{"formula": "AlTaO4", "sg": "Pbcn, #60", "case": "F_O defect, site 8d at 0.23 0.19 0.08", "xc": "r2SCAN with HSE06 band edges", "remark": "further charges may be stable", "zero phonon line (hole capture at charge 0) [eV]": 4.50, "relaxation energy (hole capture at charge 0) [eV]": 0.87, "mean phonon energy (hole capture at charge 0) [meV]": 93, "lower bound on the Huang Rhys factor (hole capture at charge 0)": 9.4, "classical barrier to nonradiative capture (hole capture at charge 0) [eV]": 3.76, "emission peak if radiative (hole capture at charge 0) [eV]": 3.62}
{"formula": "Ca2ScTaO6(10-1) slab", "sg": "P2_1/m, #11", "case": "CaO2 termination above Ca, from the bulk band edges", "xc": "r2SCAN", "electron affinity [eV]": 1.44}
{"formula": "Ti8ON7", "sg": "Fm-3m, #225", "case": "Al as a dilute alloying solute", "xc": "r2SCAN", "remark": "it replaces Ti", "heat of solution at saturation [eV]": 1.90, "change of volume [Å³ per solute atom]": -2.3}
{"formula": "TiW3", "sg": "P4/mmm, #123", "case": "Va_W[0] defect, site 2e at 0 0.5 0.5, W-rich", "xc": "r2SCAN", "defect formation energy [eV]": 3.29}